Task: estimate the r²SCAN result for neutral Vac(Ir) in HfZrMnIr intermetallic [F-43m, cubic] (Ir-rich) (remark: ends as Mn on Ir's site beside a vacancy of Mn).
Answer: defect formation energy 2.35 eV

Q: What does r²SCAN give for a neutral Bi vacancy in BiCuO3 [Pnma] (Bi-rich) (remark: ends as another defect, in which one Cu atom has moved into the empty site)?
A: The defect formation energy is 6.21 eV.

Task: estimate the r2SCAN+rVV10 result for a neutral Sr vacancy in Sr6Bi3O2 [I4/mmm] (site 4e at 0 0 0.31, Sr-rich) (remark: ends as Bi on Sr's site beside a vacancy of Bi).
Answer: defect formation energy 3.45 eV

Q: What does r²SCAN give for neutral Va(Lu) in zircon-type lutetium orthovanadate (Lu-rich) (remark: ends as another defect, in which one V atom has left its own site and ends 0.9 Å from the empty one)?
A: The defect formation energy is 14.87 eV.

Q: What does r²SCAN give for a neutral C vacancy in SiC [P3m1] (site 1a at 0 0 0.15, C-rich)?
A: The defect formation energy is 4.90 eV.

Q: What does r²SCAN give for neutral Vac(Sn) in nickel rhodium tin boride Ni2Rh4Sn2B [I4/mmm, tetragonal] (Sn-rich) (remark: ends as Ni on Sn's site, 4.8 Å from a vacancy of Ni)?
A: The defect formation energy is 2.93 eV.

Task: estimate the r²SCAN result for neutral Vac(Th) in ThIrAl intermetallic [P-62m, hexagonal] (Th-rich) (remark: ends as Al on Th's site beside a vacancy of Al).
Answer: defect formation energy 3.64 eV

Task: estimate the r²SCAN result for neutral Vac(Si) in manganese silicon nitride [Pna2_1, orthorhombic] (Si-rich) (remark: ends as Mn on Si's site, 4.2 Å from a vacancy of Mn).
Answer: defect formation energy 6.52 eV

Q: What does r²SCAN give for a neutral Al vacancy in Fe3Al2Ge [P63/mmc] (Al-rich) (remark: ends as another defect, in which one Fe atom has moved into the empty site)?
A: The defect formation energy is 1.63 eV.

Q: What does r²SCAN give for a neutral Al vacancy in AgAl3As2Se2 [P-4m2] (site 2f at 0.5 0.5 0.26, Al-rich) (remark: ends as Ag on Al's site, 4.2 Å from a vacancy of Ag)?
A: The defect formation energy is 3.61 eV.

Q: What does r²SCAN give for neutral Vac(Ge) in Cu2Sb-type manganese aluminum germanide [P4/nmm, tetragonal] (Ge-rich) (remark: ends as Al on Ge's site beside a vacancy of Al)?
A: The defect formation energy is 1.31 eV.

Task: estimate the r²SCAN result for neutral Vac(In) in copper indium oxide Cu6InO8 [Fm-3m, cubic] (In-rich) (remark: ends as Cu on In's site beside a vacancy of Cu).
Answer: defect formation energy 6.59 eV

Q: What does r²SCAN give for neutral Va(Ba) in Ag2 Ba1 Cu1 O8 V2 [P-1, triclinic] (Ba-rich)?
A: The defect formation energy is 9.13 eV.

Task: estimate the r²SCAN result for neutral Va(V) in Ge1 Se8 V4 [I-4m2, tetragonal] (V-rich) (remark: ends as Ge on V's site, 4.4 Å from a vacancy of Ge).
Answer: defect formation energy 2.62 eV

Q: What does r²SCAN give for a neutral Hf vacancy in Hf2Ag [I4/mmm] (Hf-rich) (remark: ends as Ag on Hf's site beside a vacancy of Ag)?
A: The defect formation energy is 2.91 eV.

Q: What does r²SCAN give for neutral Vac(Si) in yttrium nickel silicide YNi2Si [Pnma, orthorhombic] (Si-rich) (remark: ends as Ni on Si's site beside a vacancy of Ni)?
A: The defect formation energy is 2.91 eV.

Q: What does r²SCAN give for neutral Vac(Ti) in titanium tin oxide Ti9SnO20 [C2/m, monoclinic] (site 4i at 0.4 0 0.91, Ti-rich)?
A: The defect formation energy is 13.49 eV.

Task: estimate the r²SCAN result for neutral Vac(B) in B1 Cu1 S2 [I-42d, tetragonal] (B-rich) (remark: ends as Cu on B's site, 4.5 Å from a vacancy of Cu).
Answer: defect formation energy 1.47 eV